Calculated properties

Formula & Symmetry & Case & Theory & Remark & Surface energy γ [J m⁻²] \\
\hline
NbGe & P213 & (201) surface & DFT-PBEsol & - & 2.00 \\
Fe13 Re3 & Amm2, No. 38 & (010) facet & DFT-r2SCAN & - & 2.74 \\
AcCu2Zn9 & I41/amd & (101) surface & DFT-r2SCAN & - & 1.34 \\
Cd5Te4Se & P3m1 & (11-21) surface & r2SCAN+rVV10 & - & 0.38 \\
Bi8 In3 Nb4 Ni1 O28 & P1, No. 1 & (101) facet & DFT-r2SCAN & - & 0.88 \\
Fe5 Ga3 Ge2 & P21, No. 4 & (100) facet & DFT-r2SCAN & - & 1.14 \\
B3 Ni5 & I4/mcm, No. 140 & (114) facet, spin-restricted & DFT-r2SCAN & - & 2.31 \\
Ni15PdSi8O32 & C2/m & (110) surface & r2SCAN+U & may be polar & 1.82 \\
Au1 Ca1 Rh1 & Imma, No. 74 & (031) facet & DFT-r2SCAN & - & 1.15 \\
Ga1 La1 Te2 & P21/m, No. 11 & (012) facet & DFT-r2SCAN & - & 0.43 \\
Bi24AuSb7S48 & P1 & (101) surface & r2SCAN+rVV10 & may be polar & 0.37 \\
ZnV2O6 & C2/m & (100) surface & DFT-r2SCAN & - & 0.68 \\
Sc2TiIr5B2 & P4/mbm & (201) surface & DFT-PBEsol & - & 2.51 \\
Bi1 Sc2 Te1 & Pbcm, No. 57 & (230) facet & r2SCAN+rVV10 & - & 1.00 \\
BaSi2 & P6/mmm & (10-11) surface & DFT-r2SCAN & - & 0.41 \\
Nb5In & C2/m & (201) surface & DFT-r2SCAN & - & 2.04 \\
Mo2 O9 Zn3 & P21/m, No. 11 & (001) facet & DFT-r2SCAN & - & 0.50 \\
CdZnGe2P4 & I-4 & (100) surface & DFT-r2SCAN & - & 0.81 \\
Ge1 Si3 Ti4 & P21/m, No. 11 & (012) facet & DFT-PBEsol & - & 1.93 \\
Rb2Hg3Se4 & Ibam & (011) surface & r2SCAN+rVV10 & - & 0.31 \\
Au2 F8 Sn1 & P-1, No. 2 & (01-1) facet & r2SCAN+rVV10 & - & 0.19 \\
As3 Ti4 & I-43d, No. 220 & (310) facet & DFT-PBEsol & - & 1.50 \\
CdTi4N3 & P63/mmc & (0001) surface & DFT (LDA) & - & 1.75 \\
Ag1 As1 Se2 & R-3m, No. 166 & (11-23) facet & DFT-r2SCAN & perhaps lowered by a distortion & 0.28 \\